{"formula": "Ca2AgGe", "sg": "P4/mmm", "xc": "WC", "remark": "doubtful: the average over energy may be far from the value at the Fermi level itself, and can even change the other way", "electronic DOS in a window of about ±0.4 eV centered on the Fermi energy [states/eV per atom]": 0.393}
{"formula": "Hf1 Nb1 O8 Zr2", "sg": "I-4", "xc": "WC", "remark": "doubtful", "electronic DOS in a window of about ±0.4 eV centered on the Fermi energy [states/eV per atom]": 0.328}
{"formula": "Pt4 S3 Se5", "sg": "P3m1", "case": "under +3% shear between [0001] and [1-100]", "xc": "MS2", "electronic DOS in a window of about ±0.4 eV centered on the Fermi energy [states/eV per atom]": 0.160}
{"formula": "Cd1 Ni4 O8 Zn1", "sg": "F-43m", "xc": "revPBE", "electronic DOS in a window of about ±0.4 eV centered on the Fermi energy [states/eV per atom]": 0.520, "spin polarisation in the vicinity of the Fermi level [%]": 79.87, "largest atomic spin magnetic moment [μB]": 0.747}
{"formula": "Ag9InSnSb", "sg": "P4mm", "case": "+2.4% uniaxial strain along [110], other dimensions held", "xc": "PBEsol", "electronic DOS in a window of about ±0.4 eV centered on the Fermi energy [states/eV per atom]": 0.316}
{"formula": "NaMo6Se8", "sg": "R-3", "case": "at 2 GPa", "xc": "BLYP", "electronic DOS in a window of about ±0.4 eV centered on the Fermi energy [states/eV per atom]": 0.551}
{"formula": "TiNb3Ru8Al4", "sg": "R-3m", "case": "-1.2% biaxial strain in the (0001) plane", "xc": "MS2", "electronic DOS in a window of about ±0.4 eV centered on the Fermi energy [states/eV per atom]": 0.262, "E_strained − E_unstrained [meV per atom]": 6.021, "average in-plane normal stress (+ tensile, − compressive) [GPa]": -5.561}
{"formula": "IrNi7Si8", "sg": "Cm", "case": "+3% biaxial strain in the (001) plane, other dimensions held", "xc": "PBEsol", "electronic DOS in a window of about ±0.4 eV centered on the Fermi energy [states/eV per atom]": 0.282, "average in-plane normal stress (+ tensile, − compressive) [GPa]": 11.56}
{"formula": "Al1 As1 Ga1 N1", "sg": "Cm", "case": "Cm configuration, 56% heteroatomic pairs", "xc": "AM05", "electronic DOS in a window of about ±0.4 eV centered on the Fermi energy [states/eV per atom]": 0.137}
{"formula": "Re2 S7 Se1 Sn2", "sg": "P3m1", "xc": "r2SCAN", "electronic DOS in a window of about ±0.4 eV centered on the Fermi energy [states/eV per atom]": 0.309}
{"formula": "S2 Se6 V1 W3", "sg": "Pm", "xc": "PBE+D3(BJ)", "electronic DOS in a window of about ±0.4 eV centered on the Fermi energy [states/eV per atom]": 0.259}
{"formula": "zirconium diarsenide", "sg": "Pnma", "xc": "PBEsol", "electronic DOS in a window of about ±0.4 eV centered on the Fermi energy [states/eV per atom]": 0.191}
{"formula": "Ca1 O4 Ti2", "sg": "Cmcm", "case": "uniaxial ε_[010] = +1.6%, ε⊥ = 0", "xc": "PBEsol+U", "electronic DOS in a window of about ±0.4 eV centered on the Fermi energy [states/eV per atom]": 0.382}
{"formula": "Nb3 O8 Ta1", "sg": "Cmmm", "case": "-0.5% [001] uniaxial strain", "xc": "PBEsol", "electronic DOS in a window of about ±0.4 eV centered on the Fermi energy [states/eV per atom]": 0.444, "E_strained − E_unstrained [meV per atom]": 0.259, "uniaxial tensile stress (negative in compression) [GPa]": -1.252}
{"formula": "TiTaSi4", "sg": "C2/m", "xc": "PBE", "electronic DOS in a window of about ±0.4 eV centered on the Fermi energy [states/eV per atom]": 0.406}
{"formula": "TaNbP2", "sg": "P3m1", "xc": "WC", "electronic DOS in a window of about ±0.4 eV centered on the Fermi energy [states/eV per atom]": 0.540}
{"formula": "Co6 Fe2 Ni1 Si3", "sg": "I4/mmm", "case": "+2% [100] uniaxial strain", "xc": "PBE", "electronic DOS in a window of about ±0.4 eV centered on the Fermi energy [states/eV per atom]": 0.833, "spin polarisation in the vicinity of the Fermi level [%]": -42.98, "largest atomic spin magnetic moment [μB]": 2.731}
{"formula": "Mo1 Si8 Ti2 Zr1", "sg": "C222", "xc": "rev-vdW-DF2", "electronic DOS in a window of about ±0.4 eV centered on the Fermi energy [states/eV per atom]": 0.350}
{"formula": "Zr7NbC4", "sg": "R3m", "xc": "PBE", "electronic DOS in a window of about ±0.4 eV centered on the Fermi energy [states/eV per atom]": 0.477}
{"formula": "SnPb5Ge6", "sg": "P-4m2", "xc": "PBE", "remark": "doubtful", "electronic DOS in a window of about ±0.4 eV centered on the Fermi energy [states/eV per atom]": 0.201}
{"formula": "Al2 C1 O1 Zr4", "sg": "P-3m1", "xc": "PBEsol", "electronic DOS in a window of about ±0.4 eV centered on the Fermi energy [states/eV per atom]": 0.455}
{"formula": "N6 Nb5 Ta1", "sg": "P-62m", "case": "under biaxial strain of +0.8% in the (0001) plane", "xc": "LDA", "electronic DOS in a window of about ±0.4 eV centered on the Fermi energy [states/eV per atom]": 0.220, "E_strained − E_unstrained [meV per atom]": 2.964, "average in-plane normal stress (+ tensile, − compressive) [GPa]": 5.827}
{"formula": "HfTi2VSe8", "sg": "Pmmm", "xc": "PBE", "electronic DOS in a window of about ±0.4 eV centered on the Fermi energy [states/eV per atom]": 0.440, "spin polarisation in the vicinity of the Fermi level [%]": 51.29, "largest atomic spin magnetic moment [μB]": 1.267}
{"formula": "S8 Sn1 Ti1 Zr2", "sg": "P2/m", "case": "+0.75% [100] uniaxial strain", "xc": "LDA", "electronic DOS in a window of about ±0.4 eV centered on the Fermi energy [states/eV per atom]": 0.153, "E_strained − E_unstrained [meV per atom]": 0.504, "uniaxial tensile stress (negative in compression) [GPa]": 0.966}